CaAuBi in P6₃mc, #186, r²SCAN geometry
functional: r2SCAN
remark: without dispersion, so weakly bound layers or chains may lie too far apart; its Fermi surface is small, so slight doping could change this greatly
ρλ along the a axis at constant λ: 147 ×10⁻¹⁶ Ω m²
(ρ₀λ)_c, constant mean free path: 299 ×10⁻¹⁶ Ω m²
resistivity-mean free path product ρλ in the constant-λ approximation (from the orientationally averaged conductivity): 177 ×10⁻¹⁶ Ω m²

amorphous In-Ga-Zn-O (In:Ga:Zn = 2:1:1), O atom (bonded to 2 In and 2 Zn; 2.83 Å from the defect) at interstitial H (charge -1; as a hydroxyl; nearest metals Ga at 2.3 Å, Zn at 2.5 Å, In at 2.7 Å, In at 2.8 Å and Zn at 2.8 Å)
functional: r2SCAN
remark: such values missed their lab check; a learned potential made the glass; it may ionize in a larger cell; metals trap two of the electrons, and in HSE06 such forms are almost never as stable as charge +1; includes a lasting rearrangement of the glass
¹⁷O C_Q: -2.35 MHz
quadrupolar asymmetry parameter ηQ: 0.22